scalar-relativistic MP2 gives an isolated Mg⁰–Ba⁰ atom pair (lowest electronic state found, head-on collision, by centre-of-mass energy) (remark: not checked against measurements) an apsis of the collision at 1 eV of 2.946 Å, an apsis of the collision at 3 eV of 2.408 Å, an apsis of the collision at 10 eV of 1.830 Å, an apsis of the collision at 30 eV of 1.455 Å, an apsis of the collision at 100 eV of 1.070 Å and an apsis of the collision at 300 eV of 0.788 Å. scalar-relativistic LDA gives an isolated pair of neutral As and W atoms (lowest electronic state found, head-on collision, by centre-of-mass energy) (remark: not checked against measurements; lacks spin-orbit coupling, which matters here) an apsis of the collision at 1 eV of 1.729 Å, an apsis of the collision at 3 eV of 1.681 Å, an apsis of the collision at 10 eV of 1.564 Å, an apsis of the collision at 30 eV of 1.385 Å and an apsis of the collision at 100 eV of 1.130 Å. scalar-relativistic LDA predicts that an isolated pair of neutral B and Sn atoms (lowest electronic state found, head-on collision, by centre-of-mass energy) (remark: not checked against measurements) has an apsis of the collision at 1000 eV of 0.3982 Å and an apsis of the collision at 3000 eV of 0.2525 Å. scalar-relativistic LDA predicts that an isolated Kr⁰–Lu⁰ atom pair (lowest electronic state found, head-on collision, by centre-of-mass energy) (remark: not checked against measurements) has an apsis of the collision at 1 eV of 2.373 Å, an apsis of the collision at 3 eV of 2.097 Å, an apsis of the collision at 10 eV of 1.780 Å, an apsis of the collision at 30 eV of 1.488 Å, an apsis of the collision at 100 eV of 1.178 Å and an apsis of the collision at 300 eV of 0.919 Å.